Computed values

crystal & space group & functional & result \\
\hline
NiSi$_{4}$Zr$_{4}$ & C2/m & r2SCAN & mean Bader charge (Zr) 1.38 e; mean Bader charge (Ni) -0.85 e; mean Bader charge (Si) -1.16 e \\
Ir$_{2}$Ru & Immm & r2SCAN & mean Bader charge (Ru) 0.31 e; mean Bader charge (Ir) -0.16 e \\
GaMg$_{2}$Pd$_{2}$Sc$_{5}$ & P4/mbm & r2SCAN & mean Bader charge (Sc) 1.35 e; mean Bader charge (Mg) 0.59 e; mean Bader charge (Pd) -2.81 e; mean Bader charge (Ga) -2.33 e \\
Ga$_{3}$I$_{6}$InNa$_{2}$ & C2/m & r²SCAN+rVV10 & mean Bader charge (Na) 0.87 e; mean Bader charge (In) 0.62 e; mean Bader charge (Ga) 0.56 e; mean Bader charge (I) -0.67 e \\